Simulation summary

Gd7Sc8OsO16 (No. 160) by HSE => theoretical VBM–CBM gap 0.36 eV
CdGe2I6 (No. 162) by r2SCAN+rVV10 => theoretical VBM–CBM gap 2.18 eV